β-Si3N4 (P6_3/m, no. 176), boron–vacancy complex (BSi–VN), charge -1, spin 1/2, on the N site with 3 Si at a mean 1.73 Å, about Cs symmetry, nucleus: N with 3 Si at 1.71 to 1.80 Å, 1.8 Å from the atom with the most spin, mean of 2 alike by r2SCAN on HSE06 geometries (remark: this charge is never the stable one; in a test radical the isotropic part was over 25% off the all-electron value) -> isotropic hyperfine parameter A_iso of ¹⁴N 24.2 MHz, ¹⁴N anisotropic hyperfine constant b (A∥ = a + 2b) 1.34 MHz